- model SiOCH surface (methylated a-SiO$_2$, 2.8 Si-CH$_3$ and 1.4 OH per nm²) bearing O-MoF$_5$* formed from O-H* and MoF$_6$ with release of HF, H2 adsorbed, in-plane cell area 1.45 nm²: r2SCAN+rVV10 (remark: one patch of a glass that a learned potential made; the slab may have a lower form) change in surface dipole moment per simulation cell upon adsorption (positive when its positive end faces outward) -0.02 e Å, zero-point energy correction to the adsorption energy 0.04 eV, harmonic-limit adsorption entropy at 250 °C, 1 bar -64 J/(mol K)
- amorphous InGaZnO4, O atom (of a hydroxyl; neighbours In at 2.14 Å (which has 6 O), Zn at 2.21 Å (6 O); H at 0.981 Å; 0.98 Å from the defect) at interstitial H (charge +1; as a hydroxyl; nearest metals Zn at 2.5 Å, Zn at 2.5 Å, In at 2.6 Å, In at 2.8 Å and In at 3.1 Å): HSE06 ΔSCF on r2SCAN geometries (remark: a learned potential made the glass; includes a lasting rearrangement of the glass; without the cell's charged background, about 0.2 eV higher per unit of positive charge) core-electron binding energy shift ΔCEBE of O 1s from the O mean in the defect-free film 0.79 eV
- substitutional C atom in the topmost atomic layer of the stepped Ir(211) surface, C shifts off the site during geometry optimization: BEEF-vdW on rescaled rev-vdW-DF2 geometries (remark: the same calculation in rev-vdW-DF2 missed its lab check on pure metals) E$_{sub}$ (C from CH$_4$(g) − 2 H$_2$(g), Ir to Ir(s)) 1.80 eV, segregation energy ΔE$_{seg}$ referenced to a like site 4.6 Å beneath the surface (negative values favour this site) -2.45 eV
- (0001) face of ruthenium with 25% of its hcp hollows filled by oxygen in a 2×2 superstructure, C atom (bonded to 3 H and N; 1.9 Å above the adsorbate-free surface's top heavy atom; one of 7 alike) of intact adsorbed Sn(NMe2)4, adsorbate coverage of 0.99 per nm²: r2SCAN ΔSCF on r2SCAN+rVV10 geometries (remark: its lab check passed, but had no case like this; at best metastable, as a reacted form is lower; a bond of the surface opens) C 1s binding energy (referenced to the Fermi level, calibrated to one measured line) 284.38 eV
- GaN (wurtzite), Li content 12.5% and Zr content 25% of cation sites, fully relaxed, single Ga$_{30}$Zr$_{12}$Li$_6$N$_{48}$ SQS: r2SCAN+rVV10 effective coordination number (ECN) of Ga 3.9, mean bond length around Ga 1.958 Å, effective coordination number (ECN) of Li 3.8, mean bond length around Li 2.087 Å, effective coordination number (ECN) of Zr 4.0, mean bond length around Zr 2.065 Å
- anatase-type TiO$_2$ with a clean exposed (101) plane, ordered monolayer of the thiol C2H6S (R-SH → RS* + H*, R = ethyl, H* on a surface anion): r2SCAN+rVV10 on rev-vdW-DF2 geometries (remark: not checked against measurements; a small difference, which magnifies errors; at one density or more, protons moved, so the layer isn't quite the equation's product) reaction energy per additional molecule as coverage goes from 2.58 to 3.45 nm⁻² (negative if favourable) -0.9 eV, reaction energy per additional molecule as coverage goes from 3.45 to 5.17 nm⁻² (negative if favourable) -1.0 eV
- ZrO2 in P42/nmc, W on Zr's site: HSE06 r$_{min}$(W–O), charge state q = +2 1.82 Å, tungsten displacement from the lattice site in the +2 charge state 0.21 Å, r$_{min}$(W–O), charge state q = +1 1.86 Å, tungsten displacement from the lattice site in the +1 charge state 0.18 Å, r$_{min}$(W–O), charge state q = 0 2.02 Å, tungsten displacement from the lattice site in the 0 charge state 0.00 Å
- Si-N bond breaking by H2O (HF-assisted, aqueous, Si3N4 cluster model SiF$_3$-N(SiH$_3$)$_2$), microsolvated by 3 extra waters, 1 mol/L etchant, associative route: r2SCAN-D4/SMD//B3LYP-D4 (remark: this method missed its lab check) ΔG of adduct intermediate IM4 with respect to the separate reactants at 25 °C -22.4 kJ mol⁻¹, Gibbs energy of the fifth transition state relative to the separated reactants (Si-F breaks and 2 H transfers, 25 °C) 39.1 kJ/mol, free-energy difference at 25 °C (fifth intermediate, an adduct, minus separated reactants) 15.0 kJ mol⁻¹, Gibbs free energy of TS6 (Si-N bond cleavage) relative to the separated reactants at 25 °C 11.5 kJ mol⁻¹, Gibbs energy ΔG of the post-reactive complex relative to the reactants at infinite separation (25 °C) -17.5 kJ mol⁻¹
- Cl-covered Si(001)-2×1, reaction GeH4(g) + Cl* → H* + GeH3Cl(g) (exchange with a surface group; the two bonds swap partners) at a surface Si atom, in-plane supercell area 2.36 nm²: r2SCAN+rVV10 new H-Si bond length in the product 1.49 Å
- SiC in P6$_3$mc, #186, H interstitial at the C-core 30° basal Shockley partial dislocation, 4H polytype, Burgers vector 1/3⟨1-100⟩, line along ⟨11-20⟩, glide plane (0001), core structure: glide set, with its core atoms paired along the line, one defect per 12.3 Å of line: r2SCAN (remark: this method missed its lab check in Si; the core shifts or is rebuilt, so it depends on the defects' spacing) binding energy to the dislocation (positive = attractive) at a Fermi level 0.44 eV above the VBM 2.01 eV, binding energy to the dislocation (positive = attractive) at a Fermi level 1.85 eV above the VBM 2.95 eV
- BaF$_2$ (barium fluoride) in Fm-3m, #225, brittle cleavage parallel to the (111) crystallographic plane, CaF2-type, interlayer spacing 1.79 Å at the cut, F termination on both faces: r2SCAN+rVV10 on r2SCAN geometries (remark: not checked against measurements) Griffith work of fracture after relaxation in a 1×1 in-plane cell (both fracture surfaces together) 0.869 J m-2, sum of the unrelaxed surface energies of the two cleavage faces (γ$_1$ + γ$_2$) 0.904 J m-2, critical stress σ$_c$ for rigid cleavage, estimated at the r²SCAN peak-stress opening 6.84 GPa
- Si(001) with an overlayer of Si$_3$N$_4$, Si atom (bonded to 4 N at 1.67 to 1.76 Å; 2.2 Å from the defect's centre; 1.7 Å into the amorphous Si3N4 from the interface) at an N dangling bond (backed by two Si) with added F (charge 0; at the interface) in a stack: HSE06 ΔSCF (remark: atoms' shifts narrowly missed their lab check; one small model of the interface; the frozen core made Si's shifts 12% too large in test molecules) Si 2p chemical shift relative to the same atom in the absence of the defect 0.34 eV